Computed values

Formula, Method, Nearest surface Ir distance from adsorbate C [angstrom], Length of the longest C-C bond within the adsorbed species [angstrom], d(C–H) in the adsorbate [angstrom]
CH₃CH₂C on Ir(211), rev-vdW-DF2, 2.02, 1.53, 1.10